{"formula": "amorphous InGaZnO4 (cooled at 3 K/ps)", "case": "Zn atom (bonded to 5 O at 1.98 to 2.26 Å), defect-free, quenched sample 2", "xc": "HSE06 on r²SCAN geometries", "remark": "such values missed their lab check; a learned potential made the glass", "⁶⁷Zn C_Q [MHz]": 15.6}
{"formula": "amorphous indium gallium zinc oxide with an atomic ratio of In:Ga:Zn = 1:2:1", "case": "Zn atom (bonded to 4 O; 3.93 Å from the defect) at interstitial H (charge -1; as a hydroxyl; nearest metals Ga at 2.5 Å, Ga at 2.6 Å, Ga at 2.6 Å, Ga at 2.6 Å and In at 2.6 Å)", "xc": "HSE06 on r²SCAN geometries", "remark": "such values missed their lab check; a learned potential made the glass; metals trap two of the electrons, and in HSE06 such forms are almost never as stable as charge +1", "⁶⁷Zn C_Q [MHz]": -23.0}
{"formula": "a-InZnO (In:Zn = 1:3)", "case": "Zn atom (bonded to 4 O; 3.45 Å from the defect) at an O vacancy holding one H (charge +1; as H on metal; the missing O was bonded to 2 In and 2 Zn; nearest metals In at 2.1 Å, Zn at 2.2 Å, In at 2.5 Å, Zn at 2.7 Å and Zn at 2.7 Å)", "xc": "LAK on r²SCAN geometries", "remark": "such values missed their lab check; a learned potential made the glass", "⁶⁷Zn C_Q [MHz]": -4.4}
{"formula": "amorphous In-Ga-Zn oxide (In:Ga:Zn = 1:1:4)", "case": "Zn atom (bonded to 4 O; 3.19 Å from the defect) at interstitial H (charge -1; as a hydroxyl; nearest metals Ga at 2.5 Å, In at 2.5 Å, In at 2.6 Å, In at 2.7 Å and Zn at 2.8 Å)", "xc": "r2SCAN", "remark": "such values missed their lab check; a learned potential made the glass; it may ionize in a larger cell; metals trap two of the electrons, and in HSE06 such forms are almost never as stable as charge +1; includes a lasting rearrangement of the glass", "⁶⁷Zn C_Q [MHz]": 24.8, "asymmetry parameter of the nuclear quadrupole interaction": 0.24}
{"formula": "amorphous Ga-Zn oxide (Ga:Zn = 5:1)", "case": "Zn atom (bonded to 4 O; to 5 O without the defect; 2.63 Å from the defect) at an O vacancy (charge 0; the missing O was bonded to 2 Ga and 2 Zn; nearest metals Ga at 1.5 Å, Ga at 1.7 Å, Zn at 2.5 Å, Zn at 2.6 Å and Ga at 3.3 Å)", "xc": "LAK on r²SCAN geometries", "remark": "such values missed their lab check; a learned potential made the glass", "⁶⁷Zn C_Q [MHz]": 19.6}
{"formula": "amorphous indium gallium zinc oxide with an atomic ratio of In:Ga:Zn = 1:3:2", "case": "Zn atom (bonded to 4 O; 3.73 Å from the defect) at an O vacancy holding one H (charge -1; as H on metal; the missing O was bonded to 2 Ga and 1 Zn; nearest metals Zn at 1.2 Å, Ga at 1.8 Å, Ga at 2.2 Å, Zn at 3.1 Å and Zn at 3.6 Å)", "xc": "HSE06 on r²SCAN geometries", "remark": "such values missed their lab check; a learned potential made the glass; metals trap two of the electrons, and in HSE06 such forms are almost never as stable as charge +1; includes a lasting rearrangement of the glass; the sign means little, as η is near 1", "⁶⁷Zn C_Q [MHz]": -23.5}
{"formula": "a-InZnO (In:Zn = 1:5)", "case": "Zn atom (bonded to 3 O; to 4 O without the defect; 2.49 Å from the defect) at an O vacancy (charge 0; the missing O was bonded to 4 Zn; nearest metals Zn at 1.4 Å, Zn at 1.7 Å, Zn at 2.1 Å, Zn at 2.5 Å and Zn at 3.6 Å)", "xc": "LAK on r²SCAN geometries", "remark": "such values missed their lab check; a learned potential made the glass", "⁶⁷Zn C_Q [MHz]": 47.6}
{"formula": "amorphous indium gallium zinc oxide with an atomic ratio of In:Ga:Zn = 2:1:1", "case": "Zn atom (neighbours O at 1.97, 2.01, 2.03 and 2.49 Å; H at 1.66 Å; nearest metal Zn at 3.04 Å; 1.66 Å from the defect) at an O vacancy holding two H (charge 0; as two H on metals; the missing O was bonded to 1 In, 1 Ga and 2 Zn; nearest metals In at 1.9 Å, Ga at 2.0 Å, Zn at 2.1 Å, Zn at 2.2 Å and Zn at 3.6 Å)", "xc": "HSE06 on r²SCAN geometries", "remark": "such values missed their lab check; a learned potential made the glass; the sign means little, as η is near 1", "⁶⁷Zn C_Q [MHz]": -18.6, "asymmetry parameter of the nuclear quadrupole interaction": 0.91}